First-principles data

Formula, Space group, Case, Theory, Remark, Result
theta-Al₂O₃, -, "magnesium atom occupying an aluminum lattice site paired with an oxygen-site vacancy, charge 0, spin 1/2, on the O site with 3 Al at a mean 1.83 Å and the Al site with 6 O at a mean 1.93 Å, about C1 symmetry, nucleus: O with 3 Al at 1.80 to 1.95 Å and 1 Mg at 2.10 Å, 4.24 Å from the atom with the most spin", PBEsol on HSE06 geometries, this charge is never the stable one, isotropic ¹⁷O hyperfine constant A_iso -16.1 MHz; anisotropic part b of the ¹⁷O hyperfine interaction (A∥ = a_iso + 2b) -2.33 MHz; e²qQ/h for ¹⁷O -2.05 MHz; net spin within the atom's Voronoi cell 0.018 electrons
monoclinic ZrO2, P21/c, "Te on O's site, charge +1, spin 1/2, on the O site with 3 Zr at a mean 2.09 Å, about C1 symmetry, nucleus: O with 3 Zr at 2.11 to 2.37 Å and 1 Te at 2.40 Å, 2.4 Å from the atom with the most spin", r2SCAN on HSE06 geometries, this charge is never the stable one; in a test radical the isotropic part was over 25% off the all-electron value, isotropic ¹⁷O hyperfine constant A_iso -64.0 MHz; anisotropic part b of the ¹⁷O hyperfine interaction (A∥ = a_iso + 2b) -25.0 MHz
HfZrO₄, No. 7, "fluorine atom occupying an oxygen lattice site paired with an yttrium atom occupying a hafnium lattice site, polar orthorhombic phase, Hf and Zr in alternate (001) planes, charge +1, spin 1/2, on the O site with 2 Hf and 1 Zr at a mean 2.11 Å, about C1 symmetry, nucleus: O with 2 Zr at 2.05 to 2.35 Å, 1 Hf at 2.14 Å and 1 O at 2.35 Å, 2.35 Å from the atom with the most spin", PBEsol on HSE06 geometries, "a lower, rearranged state exists", isotropic ¹⁷O hyperfine constant A_iso -22.6 MHz; anisotropic part b of the ¹⁷O hyperfine interaction (A∥ = a_iso + 2b) -47.3 MHz; e²qQ/h for ¹⁷O -4.57 MHz; net spin within the atom's Voronoi cell 0.307 electrons
monoclinic HfO₂, No. 14, "niobium atom occupying a hafnium lattice site paired with the oxygen self-interstitial, charge 0, spin 1/2, about C1 symmetry, nucleus: O with 3 Hf at 2.05 to 2.10 Å, 4.4 Å from the atom with the most spin", PBEsol on HSE06 geometries, this charge is never the stable one, isotropic ¹⁷O hyperfine constant A_iso -4.99 MHz; anisotropic part b of the ¹⁷O hyperfine interaction (A∥ = a_iso + 2b) -4.29 MHz; net spin within the atom's Voronoi cell 0.026 electrons